Simulation summary

[r²SCAN] Zr4AlC2S [P-6m2]: phonon energy below which half of the resistivity at 77 K lies = 12 meV
[r²SCAN] MgSe₂O₅ (magnesium diselenite) [Pbcn, #60]: strongest Raman line = 861 cm-1, strongest Raman line percent of area = 21, strongest Raman line efficiency = 420 ×10⁻⁹ per cm per sr, total Raman efficiency = 2000 ×10⁻⁹ per cm per sr, mean electronic permittivity = 3.47